SevenNet-l3i5 (machine-learned potential) run on HgTaNi2 (P4/mmm) finished: shear modulus (Hill average) = 30.14 GPa, Young's modulus (Hill average) = 84.05 GPa, elastic constant C11 = 171.7 GPa, elastic constant C12 = 145.7 GPa, elastic constant C13 = 103.3 GPa, elastic constant C33 = 157.9 GPa
SevenNet-0 (machine-learned potential) run on CeFe2Al3 (P6/mmm) (remark: not the ground state) finished: shear modulus (Hill average) = 45.37 GPa, Young's modulus (Hill average) = 118.2 GPa, elastic constant C11 = 132.3 GPa, elastic constant C12 = 73.59 GPa, elastic constant C13 = 75.42 GPa, elastic constant C33 = 199.1 GPa
PET-OMat-S (machine-learned potential) run on Cu2ZnSnS2Se2 (P1, triclinic), P1 chemical order, 50% hetero-pairs finished: shear modulus (Hill average) = 25.48 GPa, Young's modulus (Hill average) = 67.02 GPa, highest zone-centre vibration of the computed cell = 311.5 cm⁻¹, energy relative to the C2 order = 3.968 meV/atom, Poisson's ratio (Hill average) = 0.315, longitudinal speed of sound in a polycrystal = 4.338 km/s
SevenNet-0 (machine-learned potential) run on LaErCu2Si2 (P-3m1, trigonal) finished: shear modulus (Hill average) = 31.17 GPa, Young's modulus (Hill average) = 83.73 GPa, elastic constant C11 = 153.8 GPa, elastic constant C12 = 77.49 GPa, elastic constant C13 = 72.09 GPa, elastic constant C33 = 89.60 GPa
PET-OMat-S (machine-learned potential) run on CoFeAs (P4/nmm, tetragonal) finished: shear modulus (Hill average) = 36.54 GPa, Young's modulus (Hill average) = 100.2 GPa, elastic constant C11 = 191.4 GPa, elastic constant C12 = 71.26 GPa, elastic constant C13 = 89.15 GPa, elastic constant C33 = 318.7 GPa
MACE-MPA-0 (machine-learned potential) run on Sr2MgPb3 (Cm) finished: shear modulus (Hill average) = 11.15 GPa, Young's modulus (Hill average) = 29.29 GPa, Poisson's ratio (Hill average) = 0.313, longitudinal speed of sound in a polycrystal = 2.453 km/s, transverse speed of sound in a polycrystal = 1.280 km/s, elastic Debye temperature = 132.4 K
PET-OMat-S (machine-learned potential) run on Ir6Cu3AlIn2 (C2/m, monoclinic) finished: shear modulus (Hill average) = 64.14 GPa, Young's modulus (Hill average) = 172.8 GPa, Poisson's ratio (Hill average) = 0.347, longitudinal speed of sound in a polycrystal = 4.282 km/s, transverse speed of sound in a polycrystal = 2.074 km/s, elastic Debye temperature = 282.3 K
MACE-MPA-0 (machine-learned potential) run on Mo2Sb3 (R-3c) finished: shear modulus (Hill average) = 28.68 GPa, Young's modulus (Hill average) = 78.35 GPa, elastic constant C11 = 99.20 GPa, elastic constant C12 = 82.19 GPa, elastic constant C13 = 103.3 GPa, elastic constant C33 = 180.3 GPa
SevenNet-l3i5 (machine-learned potential) run on Hf4MoSi3 (I4/mcm, tetragonal) finished: shear modulus (Hill average) = 54.33 GPa, Young's modulus (Hill average) = 145.3 GPa, elastic constant C11 = 232.4 GPa, elastic constant C12 = 111.4 GPa, elastic constant C13 = 103.0 GPa, elastic constant C33 = 237.4 GPa
PET-OMAD-S (machine-learned potential) run on Cs6RbKAg4P4 (Cm, monoclinic) finished: shear modulus (Hill average) = 8.47 GPa, Young's modulus (Hill average) = 22.03 GPa, Poisson's ratio (Hill average) = 0.301, longitudinal speed of sound in a polycrystal = 2.494 km/s, transverse speed of sound in a polycrystal = 1.331 km/s, elastic Debye temperature = 139.3 K
SevenNet-l3i5 (machine-learned potential) run on Ti3Cu2In3 (P-62m) finished: shear modulus (Hill average) = 32.40 GPa, Young's modulus (Hill average) = 87.00 GPa, elastic constant C11 = 135.4 GPa, elastic constant C12 = 75.81 GPa, elastic constant C13 = 74.39 GPa, elastic constant C33 = 114.1 GPa
PET-OMat-S (machine-learned potential) run on Pt2Pb3 (P-3m1, trigonal) finished: shear modulus (Hill average) = 13.35 GPa, Young's modulus (Hill average) = 37.39 GPa, elastic constant C11 = 87.49 GPa, elastic constant C12 = 60.80 GPa, elastic constant C13 = 55.90 GPa, elastic constant C33 = 62.23 GPa
PBEsol run on Mn2FeSn3 (Cmmm) finished: shear modulus (Hill average) = 73.14 GPa, Young's modulus (Hill average) = 183.8 GPa, Poisson's ratio (Hill average) = 0.256, longitudinal speed of sound in a polycrystal = 5.211 km/s, transverse speed of sound in a polycrystal = 2.983 km/s, elastic Debye temperature = 379.5 K
PET-OMat-S (machine-learned potential) run on Ca2Pd4AgSb3 (P-4m2, tetragonal) finished: shear modulus (Hill average) = 13.21 GPa, Young's modulus (Hill average) = 37.54 GPa, elastic constant C11 = 97.73 GPa, elastic constant C12 = 56.45 GPa, elastic constant C13 = 79.17 GPa, elastic constant C33 = 114.5 GPa
rVV10 run on C28H26Sn2 (P-1, triclinic) finished: shear modulus (Hill average) = 5.27 GPa, Young's modulus (Hill average) = 13.76 GPa, Poisson's ratio (Hill average) = 0.305
r2SCAN run on VNiBi (P63/mmc, hexagonal) (remark: not the ground state; doubtful) finished: shear modulus (Hill average) = 30.02 GPa, Young's modulus (Hill average) = 81.92 GPa, highest zone-centre vibration of the computed cell = 208.0 cm⁻¹, Poisson's ratio (Hill average) = 0.364, longitudinal speed of sound in a polycrystal = 3.682 km/s, transverse speed of sound in a polycrystal = 1.700 km/s
PET-OMAD-S (machine-learned potential) run on Sc6GaSi (P-6m2, hexagonal) finished: shear modulus (Hill average) = 41.78 GPa, Young's modulus (Hill average) = 104.0 GPa, elastic constant C11 = 115.2 GPa, elastic constant C12 = 42.44 GPa, elastic constant C13 = 44.57 GPa, elastic constant C33 = 117.7 GPa
MACE-MPA-0 (machine-learned potential) run on BaPbTaNbO6 (F-43m) finished: shear modulus (Hill average) = 58.65 GPa, Young's modulus (Hill average) = 157.4 GPa, elastic constant C11 = 275.9 GPa, elastic constant C12 = 110.8 GPa, elastic constant C44 = 46.54 GPa, Poisson's ratio (Hill average) = 0.342
EAM (force field) run on FeCoPt5 (R3m, rhombohedral) finished: shear modulus (Hill average) = 69.24 GPa, Young's modulus (Hill average) = 190.1 GPa, elastic constant C11 = 373.8 GPa, elastic constant C12 = 213.9 GPa, elastic constant C13 = 183.6 GPa, elastic constant C33 = 341.3 GPa
PBEsol run on Mg3PN3 (P63/mmc, hexagonal), at the lattice parameters of Mg3BN3 finished: shear modulus (Hill average) = 42.05 GPa, Young's modulus (Hill average) = 113.1 GPa, elastic constant C11 = 143.3 GPa, elastic constant C12 = 108.6 GPa, elastic constant C13 = 95.07 GPa, elastic constant C33 = 227.9 GPa
PET-OMat-S (machine-learned potential) run on Ti3VRh4 (I4/mmm) finished: shear modulus (Hill average) = 56.63 GPa, Young's modulus (Hill average) = 154.3 GPa, elastic constant C11 = 281.0 GPa, elastic constant C12 = 111.7 GPa, elastic constant C13 = 158.6 GPa, elastic constant C33 = 261.3 GPa
PET-OMat-S (machine-learned potential) run on Ti5Co (Cmmm, orthorhombic) finished: shear modulus (Hill average) = 44.86 GPa, Young's modulus (Hill average) = 119.3 GPa, Poisson's ratio (Hill average) = 0.330, longitudinal speed of sound in a polycrystal = 5.815 km/s, transverse speed of sound in a polycrystal = 2.931 km/s, elastic Debye temperature = 389.9 K
PET-OMat-S (machine-learned potential) run on Zr2VGe6 (C222, orthorhombic) finished: shear modulus (Hill average) = 73.05 GPa, Young's modulus (Hill average) = 181.3 GPa, Poisson's ratio (Hill average) = 0.241, longitudinal speed of sound in a polycrystal = 5.469 km/s, transverse speed of sound in a polycrystal = 3.194 km/s, elastic Debye temperature = 408.2 K
MACE-MPA-0 (machine-learned potential) run on Ti4RuPt (P4/mmm, tetragonal) finished: shear modulus (Hill average) = 69.35 GPa, Young's modulus (Hill average) = 184.5 GPa, elastic constant C11 = 286.1 GPa, elastic constant C12 = 125.7 GPa, elastic constant C13 = 136.3 GPa, elastic constant C33 = 258.5 GPa
r2SCAN run on LiIrSn2O6 (R3, rhombohedral) finished: shear modulus (Hill average) = 73.26 GPa, Young's modulus (Hill average) = 189.1 GPa, elastic constant C11 = 258.2 GPa, elastic constant C12 = 110.4 GPa, elastic constant C13 = 108.2 GPa
MACE-MPA-0 (machine-learned potential) run on MoMnCu6 (P-6m2, hexagonal) (remark: not the ground state) finished: shear modulus (Hill average) = 42.45 GPa, Young's modulus (Hill average) = 115.8 GPa, elastic constant C11 = 192.8 GPa, elastic constant C12 = 132.2 GPa, elastic constant C13 = 93.55 GPa, elastic constant C33 = 255.4 GPa
EAM (force field) run on CoNiCu (I4mm, tetragonal) finished: shear modulus (Hill average) = 70.79 GPa, Young's modulus (Hill average) = 184.6 GPa, energy relative to the P4/nmm structure = 7.37 meV/atom, Poisson's ratio (Hill average) = 0.304, longitudinal speed of sound in a polycrystal = 5.316 km/s, transverse speed of sound in a polycrystal = 2.820 km/s
PET-OMat-S (machine-learned potential) run on Pd2AuCuSn4 (P-3m1, trigonal), at the lattice parameters of Co2AuCuSn4 finished: shear modulus (Hill average) = 19.92 GPa, Young's modulus (Hill average) = 57.15 GPa, elastic constant C11 = 154.0 GPa, elastic constant C12 = 149.0 GPa, elastic constant C13 = 122.2 GPa, elastic constant C33 = 221.2 GPa
PET-OMat-S (machine-learned potential) run on W2Co3Al (P4/mmm, tetragonal) finished: shear modulus (Hill average) = 125.1 GPa, Young's modulus (Hill average) = 318.6 GPa, elastic constant C11 = 434.6 GPa, elastic constant C12 = 122.7 GPa, elastic constant C13 = 164.9 GPa, elastic constant C33 = 344.4 GPa
SOGGA11 run on InAl3AsSb3 (Pmm2, orthorhombic) finished: shear modulus (Hill average) = 18.29 GPa, Young's modulus (Hill average) = 49.45 GPa, Poisson's ratio (Hill average) = 0.352, Vickers hardness (empirical estimate) = 2.761 GPa, longitudinal speed of sound in a polycrystal = 4.197 km/s
PET-OMat-S (machine-learned potential) run on Ta3Pd (Cmmm, orthorhombic) finished: shear modulus (Hill average) = 58.46 GPa, Young's modulus (Hill average) = 159.3 GPa, Poisson's ratio (Hill average) = 0.362, longitudinal speed of sound in a polycrystal = 4.178 km/s, transverse speed of sound in a polycrystal = 1.942 km/s, elastic Debye temperature = 251.3 K
PET-MAD-S 1.6+D3(BJ) (machine-learned potential) run on AgCd2AlSe4 (I-42m, tetragonal) finished: shear modulus (Hill average) = 16.06 GPa, Young's modulus (Hill average) = 43.84 GPa, elastic constant C11 = 68.49 GPa, elastic constant C12 = 47.65 GPa, elastic constant C13 = 47.86 GPa, elastic constant C33 = 63.06 GPa